Calculated properties

[r²SCAN] initially bare monoclinic HfO2(-111), then modified (added HCl: 0.8 per nm²), recoil ejection of HfCl from the surface, kick along the outward normal to the group HfCl as a whole with ligands that it shared with its neighbours, which has 6 Hf-O and 2 Cl-Hf bonds to the surface and whose Hf lies 1.82 Å below the highest atom, 1.31 nm² cell at 0 K: mean d_Hf-O to the surface prior to the kick = 2.14 angstrom, mean d_Cl-Hf to the surface prior to the kick = 2.96 angstrom, Hf–Cl distance inside the group before the recoil kick = 3.31 angstrom, total QTAIM charge of the group prior to recoil = 1.89 e, QTAIM charge of the kicked Hf atom prior to the kick = 2.62 e, avg. Bader charge (bonded Hf neighbors, pre-kick) = 2.62 e